First-principles data

Formula; Symmetry; System; Functional; Remark; E_bind for the most energetically favourable geometry found (positive if bound) [eV]
Ru; P63/mmc, no. 194; defect pair of copper and off-center fluorine, each replacing one ruthenium atom,, 96-site supercell; RPBE on rescaled r2SCAN geometries; "the same calculation in r2SCAN missed its lab check on indium's pairs in Cu and Ag; may include binding to the vacancy beside F"; 0.495